Calculated properties

r2SCAN gives Ga3S4 in Pnnm a crystal density of 3.58 g/cm^3, an E_compound − E_competing phases of 27 meV/atom and a cohesion energy of 3.68 eV/atom.
PBE gives rhombohedral As2Li2Sr2Te in R-3m, No. 166 a crystal density of 4.19 g/cm^3, an E_compound − E_competing phases of 45 meV/atom and a cohesion energy of 3.17 eV/atom.
r2SCAN+D4 predicts that monoclinic BiO(HCO2) in P2_1/m, No. 11 has a crystal density of 6.31 g/cm^3 and an E_compound − E_competing phases of 147 meV/atom.
r2SCAN gives tetragonal Ga2MgY2 in P4/mbm, No. 127 a crystal density of 4.87 g/cm^3, an E_compound − E_competing phases of 20 meV/atom, a cohesion energy of 3.77 eV/atom and a D(EF) of 0.56 per eV per atom.